{"compound": "ThCr2Si2-type BaPd2As2", "space_group": "I4/mmm", "system": "K substituting for Ba, 1 in 5", "method": "r2SCAN+rVV10", "average DOS within approximately ±0.4 eV of the Fermi level [states/eV per atom]": 0.485}